* hexagonal-diamond Ge (P63/mmc), (10-10) surface, 6.9 Å film, hydrogen-capped: DFT (PBEsol) ionization potential 4.43 eV
* rhombohedral BaMgC2O6 (11-20) (R-3m), slab thickness = 5.0 Å: DFT (PBEsol) ionization potential 6.54 eV
* trigonal SnO2 (0001) (P3_121), slab thickness = 6.3 Å: r2SCAN meta-GGA ionization potential 8.17 eV; vs measured: SnO2 (P42/mnm): ionisation energy = 8.6 eV
* rhombohedral La2GaAlO6 (11-20) (R-3), slab thickness = 5.4 Å: DFT-LDA ionization potential 6.19 eV
* rhombohedral InAl4Sb5 (11-20) (R3m), slab thickness = 8.8 Å: DFT (PBEsol) ionization potential 4.84 eV
* ScBiSb2Se6, 2D sheet: HSE06 hybrid DFT (remark: doubtful) ionization potential 6.24 eV
* HfSe2, 2D sheet: MS2 ionization potential 5.83 eV
* rhombohedral GeBi2Se2Te2 (R3m), 2D sheet, 1 monolayer: HSE03 (remark: doubtful) ionization potential 6.16 eV
* Ta2O5 (Cmmm), (100) surface, 5.8 Å film: HSE06@PBE ionization potential 7.32 eV
* rhombohedral InGaSe2 (R3m), 2D sheet, 4-layer: PBE0@PBE (remark: doubtful) ionization potential 5.65 eV
* tetragonal Bi2O2Se (1 0 1) (I4/mmm), slab thickness = 11.1 Å: PBE+D3 ionization potential 4.57 eV; vs measured: Bi2O2Se (I4/mmm): ionisation energy = 5.1 eV (n-type, valence band level)
* cubic diamond (C), (1 1 0) facet, H-terminated 13.8 Å slab: HSE06@PBE ionization potential 3.52 eV
* WZ AlAs (10-10), slab thickness = 17.4 Å: HSE06@PBE ionization potential 5.73 eV; vs measured: AlAs (F-43m): ionisation energy = 6 eV
* trigonal CdZnS2 (11-20) (P3m1), slab thickness = 9.8 Å: PBE+D3 ionization potential 6.10 eV
* chalcopyrite CdGeAs2 (1 1 0) (I-42d), slab thickness = 16.8 Å: HSEsol ionization potential 5.36 eV
* monoclinic ZrTiO4 (0 1 0) (P2_1/m), slab thickness = 7.2 Å: DFT (PBEsol) ionization potential 7.07 eV
* orthorhombic Ga5P4As (1 0 0) (Imm2), slab thickness = 7.9 Å: HSE06@PBE ionization potential 5.71 eV
* orthorhombic GeSi2 (0 1 0) (Imma), H-terminated 5.8 Å slab: DFT (PBE) ionization potential 4.57 eV
* monoclinic TiSnS4 (Cm), 2D sheet, 3-layer: r2SCAN+rVV10 (remark: doubtful) ionization potential 6.62 eV
* rutile GeO2 (1 0 0) (P4_2/mnm), slab thickness = 6.7 Å: HSE06 hybrid DFT ionization potential 9.69 eV
* rhombohedral In5NP2As2 (11-20) (R3m), slab thickness = 8.3 Å: RPBE ionization potential 4.94 eV
* Ga5As3Sb2 (Cm), (010) surface, 8.4 Å film: PBE+D3(BJ) ionization potential 4.70 eV
* alpha-WO3 (1 0 0) (P4/ncc), slab thickness = 10.7 Å: DFT (PBE) ionization potential 8.61 eV
* Sb4Se3Te3 (Pm), sheet, 1 layer: DFT-LDA ionization potential 4.86 eV
* rhombohedral InGaMgO4 (11-20) (R3m), slab thickness = 8.3 Å: PBE+D3 ionization potential 5.93 eV
* zincblende SiGe (1 1 0) (F-43m), H-terminated 5.9 Å slab: DFT (PBE) ionization potential 4.80 eV
* monoclinic In2AlAs3 (0 1 0) (Cc), slab thickness = 19.2 Å: DFT (PBE) ionization potential 4.99 eV
* rhombohedral GeTe (11-20), slab thickness = 4.2 Å: revPBE+SOC ionization potential 4.23 eV
* tetragonal Sc2InN3 (1 1 0) (I4/mmm), slab thickness = 4.5 Å: DFT-LDA ionization potential 4.27 eV
* Sn4S7Se (Cm), sheet, 2 layers: r2SCAN+rVV10 (remark: doubtful) ionization potential 6.71 eV
* hexagonal Cs2TiPCl (11-20) (P-6m2), slab thickness = 4.3 Å: DFT (PBEsol) ionization potential 2.55 eV
* rhombohedral LiBiO3 (11-20) (R-3c), slab thickness = 10.8 Å: DFT (PBEsol) ionization potential 7.34 eV